Calculated properties

| Compound | Space group | Method | Remark | Mixing enthalpy with respect to I-42d Li2ClBr and I-42d Li2IBr [meV atom⁻¹] |
|---|---|---|---|---|
| Li4IClBr2 | I-4 | LDA (VWN) | doubtful: it includes the strain energy of another functional's geometry | 6.691 |